Computed values

## missing O atom near the interface of amorphous Al2O3 with amorphous In3GaZn2O8, layer: amorphous Al2O3, distance from interface 2: 4.2 Å, bonded atoms: 3 Al
HSE06 results
remark: one site in one model
total spin magnetization in charge state +2: 0.00 Bohr magnetons
shortest distance between Al atoms on opposite sides of the vacancy, charge state +2: 3.24 Å

## Nb_Mo–V_S complex in free-standing monolayer 2H-MoS2
HSE06 results
remark: the spin is unsure; such sites, shapes and spins missed their lab check
total spin moment, charge state +1: 2 Bohr magnetons

## an O vacancy near the interface of amorphous Al2O3 on amorphous InGaZn4O7, 5.2 Å into the amorphous Al2O3 from interface 1, at a site bonded to 3 Al
HSE06 results
remark: one site in one model
total spin magnetization in charge state 0: 0.00 Bohr magnetons
shortest distance between Al atoms on opposite sides of the vacancy, charge state 0: 2.90 Å

## near-interface V_O at the 4H-SiC(1-100)/SiO2 interface, layer: amorphous SiO2, distance from interface 2: 0.3 Å, bonded atoms: 2 Si
HSE06 results
remark: one site in one model
total spin magnetization in charge state +2: 0.00 Bohr magnetons
shortest distance between Si atoms on opposite sides of the vacancy, charge state +2: 4.11 Å

## an O vacancy near the interface of orthorhombic Hf0.5Zr0.5O2(100) on amorphous SiO2, 4.4 Å into the amorphous SiO2 from interface 1, at a site bonded to 2 Si
HSE06 results
remark: one site in one model
total spin magnetization in charge state 0: 0.00 Bohr magnetons
shortest distance between Si atoms on opposite sides of the vacancy, charge state 0: 5.86 Å

## O dangling bond (backed by one Hf) near the interface of amorphous HfO2 on monolayer MoS2, 2.0 Å from interface 1 on the amorphous HfO2 side
HSE06+D3(BJ) results
remark: one site in one model
total spin magnetization in charge state -1: 0.00 Bohr magnetons
nearest-neighbour distance of the O atom (O–Hf), q = -1: 1.886 Å
IAO atomic charge of O for the defect in charge state -1: -0.73 e

## intralayer S interstitial in freestanding monolayer 2H-WS2 under 2% biaxial compressive strain
HSE06 results
remark: the same atoms are lower as another defect; such sites, shapes and spins missed their lab check
total spin moment, charge state +2: 0.0 Bohr magnetons
total spin moment, charge state +1: 1 Bohr magnetons
total spin moment, charge state 0: 0.0 Bohr magnetons

## near-interface Mg_In after H addition in a stack of amorphous Al2O3 on (001)-oriented bixbyite In2O3, site in bixbyite In2O3, depth 3.8 Å, origin at interface 1
HSE06 results
remark: one site in one model; the passivant doesn't stay bonded at the defect
total spin magnetization in charge state +2: 0.00 Bohr magnetons

## Al_ad on free-standing monolayer PdSe2 (pentagonal)
HSE06 results
remark: such sites, shapes and spins missed their lab check
total spin moment, charge state +1: 0.0 Bohr magnetons
nearest-neighbor Al–Se distance in charge state +1: 2.24 Å
Bader partial charge on the Al atom, cell charge +1: 2.17 e
total spin moment, charge state 0: 1 Bohr magnetons
nearest-neighbor Al–Se distance in charge state 0: 2.27 Å
Bader partial charge on the Al atom, cell charge 0: 2.18 e

## an adatom of Li on free-standing monolayer 2H-MoTe2
HSE06 results
remark: may be a broken-symmetry spin state; such sites, shapes and spins missed their lab check
total spin moment, charge state 0: 1 Bohr magnetons
total spin moment, charge state -1: 2 Bohr magnetons

## three-coordinated Si dangling-bond site (all three neighbours Si) near the interface of ZrO2/SiO2 on a Si(001) substrate, in the silicon, 0.6 Å away from interface 1 with SiO2, top (001) face
HSE06 results
remark: one site in one model
total spin magnetization in charge state +1: 0.00 Bohr magnetons
Si–Si bond length, the shortest bond of the Si atom, in charge state +1: 2.301 Å
IAO atomic charge of Si for the defect in charge state +1: 0.18 e

## O vacancy–NH complex near the amorphous SiO2/amorphous InGaZnO4 interface (model 2), 6.6 Å from interface 1 on the amorphous InGaZnO4 side
HSE06 results
remark: one site in one model; the passivant doesn't stay bonded at the defect
total spin magnetization in charge state +1: 1 Bohr magnetons
peak single-atom spin from Hirshfeld population analysis, on N, in the +1 charge state: 0.72 Bohr magnetons

## Si(001) surface covered with SiO2, Si dangling bond (backed by three Si, a model of the Pb1 centre) near the interface, 0.7 angstroms inside the silicon from interface 2
HSE06 results
remark: one site in one model
total spin magnetization in charge state -1: 0.00 Bohr magnetons
Si–Si bond length, the shortest bond of the Si atom, in charge state -1: 2.352 Å
IAO atomic charge of Si for the defect in charge state -1: -0.40 e

## one S atom on free-standing pristine hexagonal bilayer SiO2, at its deepest site
RPBE-D3(0) on r2SCAN+rVV10 geometries results
total magnetic moment μ_tot (spin contribution): 2 Bohr magnetons

## Ga vacancy near the interface of Al2O3 on GaN(0001), 6.1 Å into GaN from interface 1, Ga-face GaN (0001) / Al2O3, 4-fold N coordination
HSE06 results
remark: one site in one model
total spin magnetization in charge state -1: 2 Bohr magnetons
shortest distance between N atoms on opposite sides of the vacancy, charge state -1: 3.41 Å
peak single-atom spin from Hirshfeld population analysis, on N, in the -1 charge state: 0.75 Bohr magnetons

## V_O with 2 added H near the a-Al2O3/a-InGaZnO4 interface, 0.7 Å from interface 2 on the amorphous InGaZnO4 side
HSE06 results
remark: one site in one model
total spin magnetization in charge state 0: 0.00 Bohr magnetons

## an O vacancy near the interface of Hf0.5Zr0.5O2/SiO2 on Si(001), 0.1 Å into the amorphous SiO2 from interface 3, the second interface of SiO2 with Hf0.5Zr0.5O2, at a site bonded to 2 Hf + 1 Zr
HSE06 results
remark: one site in one model
total spin magnetization in charge state 0: 0.00 Bohr magnetons
minimum Hf-Zr distance across the vacancy (q = 0): 3.08 Å

## SiO2 on strained Si0.75Ge0.25(110), lattice-matched in-plane to Si, Si dangling bond (backed by three Si, a centre of the Pb family) with added F near the interface, within Si0.75Ge0.25, 0.8 Å from interface no. 2
HSE06 results
remark: one site in one model
total spin magnetization in charge state 0: 0.00 Bohr magnetons
nearest-neighbour distance of the F atom (F–Si), q = 0: 1.603 Å
IAO atomic charge of F for the defect in charge state 0: -0.53 e

## single O2 molecule on a pristine freestanding hexagonal SiO2 bilayer, physisorbed
RPBE-D3(0) on r2SCAN+rVV10 geometries results
total magnetic moment μ_tot (spin contribution): 2 Bohr magnetons

## a Si dangling bond (backed by three Si) near the interface of Al2O3 on Si(001), 0.9 Å into the Si from interface 1, the upper (001) face of Si against Al2O3
HSE06 results
remark: one site in one model
total spin magnetization in charge state +1: 0.00 Bohr magnetons
Si–Si bond length, the shortest bond of the Si atom, in charge state +1: 2.269 Å
IAO atomic charge of Si for the defect in charge state +1: 0.21 e

## Re on Se's site in free-standing monolayer 2H-WSe2
HSE06 results
remark: such sites, shapes and spins missed their lab check
total spin moment, charge state +1: 2 Bohr magnetons
nearest-neighbor Re–W distance in charge state +1: 2.49 Å
Bader partial charge on the Re atom, cell charge +1: 0.01 e
total spin moment, charge state 0: 3 Bohr magnetons
nearest-neighbor Re–W distance in charge state 0: 2.62 Å
Bader partial charge on the Re atom, cell charge 0: 0.05 e

## V_N near the interfaces of SiO2 on polar-terminated GaN, 5.9 Å into GaN from interface 2, N-face GaN (000-1) / SiO2, 4-fold Ga coordination
HSE06 results
remark: one site in one model
total spin magnetization in charge state +1: 0.00 Bohr magnetons
shortest distance between Ga atoms on opposite sides of the vacancy, charge state +1: 3.16 Å

## O vacancy near the interface, SiO2 on Si3N4, layer: amorphous SiO2, distance from interface 1: 0.4 Å, bonded atoms: 2 Si
HSE06 results
remark: one site in one model; the carrier is trapped on other atoms nearby
total spin magnetization in charge state -1: 1 Bohr magnetons
shortest distance between Si atoms on opposite sides of the vacancy, charge state -1: 2.37 Å
peak single-atom spin from Hirshfeld population analysis, on Si, in the -1 charge state: 0.47 Bohr magnetons

## a Si dangling bond (backed by three Si) with added O near the interface of HfO2 on Si(001), 0.6 Å into the Si from interface 1, the upper (001) face of Si against HfO2
HSE06 results
remark: one site in one model; the passivant also bonds to other atoms
total spin magnetization in charge state -1: 0.00 Bohr magnetons
nearest-neighbour distance of the O atom (O–Si), q = -1: 1.598 Å
IAO atomic charge of O for the defect in charge state -1: -0.87 e

## an O vacancy with added H near the interface of amorphous Al2O3 on β-Ga2O3(-201), 1.1 Å into the amorphous Al2O3 from interface 1
HSE06 results
remark: one site in one model
total spin magnetization in charge state +1: 0.00 Bohr magnetons
nearest-neighbour distance of the H atom (H–Al), q = +1: 1.753 Å
IAO atomic charge of H for the defect in charge state +1: -0.25 e

## V_O + H near the interface of a-HfO2 on a-InGaZnO4, 1.9 Å from interface 1 on the amorphous HfO2 side
HSE06 results
remark: one site in one model
total spin magnetization in charge state +1: 0.00 Bohr magnetons
nearest-neighbour distance of the H atom (H–Zn), q = +1: 1.722 Å
IAO atomic charge of H for the defect in charge state +1: -0.42 e

## interstitial H near the interface of amorphous HfO2 on amorphous In3GaZn2O8, 3.0 Å into the amorphous In3GaZn2O8 from interface 1, bonded to 1 O at charge +1, bonded to 1 Ga + 1 In at charge -1
HSE06 results
remark: one site in one model
total spin magnetization in charge state +1: 0.00 Bohr magnetons
nearest-neighbour distance of the H atom (H–O), q = +1: 1.016 Å
IAO atomic charge of H for the defect in charge state +1: 0.36 e

## Cl-decorated Ge dangling-bond defect (two Ge-Ge back bonds, one Ge-O back bond) close to the Ge(001)-HfO2 interface, 0.3 Å deep in Ge, interface 2, bottom Ge(001)/HfO2 interface
HSE06 results
remark: one site in one model
total spin magnetization in charge state 0: 0.00 Bohr magnetons
nearest-neighbour distance of the Cl atom (Cl–Ge), q = 0: 2.11 Å
IAO atomic charge of Cl for the defect in charge state 0: -0.16 e

## Si dangling bond back-bonded to one Ge, one O and one Si near the interface of HfO2/SiO2 on Si0.5Ge0.5(001) pseudomorphically strained to Si, Si0.5Ge0.5 side of interface 4, the lower (001) face of Si0.5Ge0.5 against SiO2, 0.4 Å in
HSE06 results
remark: one site in one model
total spin magnetization in charge state 0: 1 Bohr magnetons
nearest-neighbour distance of the Si atom (Si–O), q = 0: 1.639 Å
IAO atomic charge of Si for the defect in charge state 0: 0.55 e
peak single-atom spin from Hirshfeld population analysis, on Si, in the 0 charge state: 0.58 Bohr magnetons

## missing O atom near the interface of amorphous HfO2 with amorphous InGaZn4O7, site in the amorphous InGaZn4O7 film, 1.8 Å off interface 1, bonds to 1 gallium, 1 indium and 2 zinc
HSE06 results
remark: one site in one model
total spin magnetization in charge state 0: 0.00 Bohr magnetons
shortest distance between Zn atoms on opposite sides of the vacancy, charge state 0: 2.97 Å

## In adatom defect in free-standing monolayer InSe
HSE06 results
remark: such sites, shapes and spins missed their lab check
total spin moment, charge state +1: 0.0 Bohr magnetons
total spin moment, charge state -1: 0.0 Bohr magnetons

## Si DB with three Si nearest neighbours near the interface of Si(001)/SiO2/HfO2:Al, 0.7 Å deep in Si, interface 4, bottom Si(001)/SiO2 interface
HSE06 results
remark: one site in one model
total spin magnetization in charge state -1: 0.00 Bohr magnetons
Si–Si bond length, the shortest bond of the Si atom, in charge state -1: 2.345 Å
IAO atomic charge of Si for the defect in charge state -1: -0.32 e